First-principles data

r2SCAN+rVV10//rev-vdW-DF2 gives atomic H adlayer on Ru(10-11) (0.93 nm² cell) an adsorbate formation energy averaged over the layer, 1.1 nm⁻², with the chemical potential set by H$_{2}$(g) of -0.80 eV, an adsorbate formation energy averaged over the layer, 4.3 nm⁻², with the chemical potential set by H$_{2}$(g) of -0.79 eV, an adsorbate formation energy averaged over the layer, 7.6 nm⁻², with the chemical potential set by H$_{2}$(g) of -0.75 eV, an adsorbate formation energy averaged over the layer, 9.7 nm⁻², with the chemical potential set by H$_{2}$(g) of -0.73 eV, an adsorbate formation energy averaged over the layer, 11.9 nm⁻², with the chemical potential set by H$_{2}$(g) of -0.72 eV and an adsorbate formation energy averaged over the layer, 15.1 nm⁻², with the chemical potential set by H$_{2}$(g) of -0.69 eV.
r2SCAN+rVV10//rev-vdW-DF2 gives an adlayer of CH3C on Si-terminated C49-TiSi2(021) (axes a < c < b) (1.36 nm² cell) (remark: not checked against measurements) a mean reaction energy per adsorbate for forming the adlayer from CH$_{4}$(g) and H$_{2}$(g), at 0.7 nm⁻² of 1.54 eV, a mean reaction energy per adsorbate for forming the adlayer from CH$_{4}$(g) and H$_{2}$(g), at 3.7 nm⁻² of 1.52 eV, a mean reaction energy per adsorbate for forming the adlayer from CH$_{4}$(g) and H$_{2}$(g), at 5.2 nm⁻² of 1.79 eV, a mean reaction energy per adsorbate for forming the adlayer from CH$_{4}$(g) and H$_{2}$(g), at 7.4 nm⁻² of 2.08 eV and a mean reaction energy per adsorbate for forming the adlayer from CH$_{4}$(g) and H$_{2}$(g), at 8.1 nm⁻² of 2.28 eV.
rev-vdW-DF2 gives an adlayer of SiF on Mo(110) (1.12 nm² cell) (remark: at best metastable in rev-vdW-DF2) a mean formation energy per adsorbate at 14.3 per nm², referenced to HF(g), SiH$_{4}$(g) and H$_{2}$(g) of -1.95 eV.